First-principles data

Task: estimate the DFT (PBEsol) result for Cu4 Ni4 Pd1(001) surface (I4/mmm) (7.1 Å thick film).
Answer: density of electronic states g(E) within roughly 0.2 eV on either side of the Fermi level 1.195 states/eV per atom and highest spin magnetic moment among all atomic sites 0.576 Bohr magnetons

Q: What does DFT-LDA give for a (100) film of MgHfBi (about 11 Å thick ({110} on the underlying tetragonal axes))?
A: The density of electronic states g(E) within roughly 0.2 eV on either side of the Fermi level is 0.478 states/eV per atom.

Task: estimate the DFT-LDA result for Cr1 V4(10-11) surface (R-3m) (13.8 Å thick film).
Answer: density of electronic states g(E) within roughly 0.2 eV on either side of the Fermi level 1.310 states/eV per atom

Task: estimate the vdW-DF-cx+U result for a film, in (001) orientation, of As1 La5 P4 (≈11-Å-thick layer, film plane {110} in the underlying cubic frame).
Answer: density of electronic states g(E) within roughly 0.2 eV on either side of the Fermi level 0.353 states/eV per atom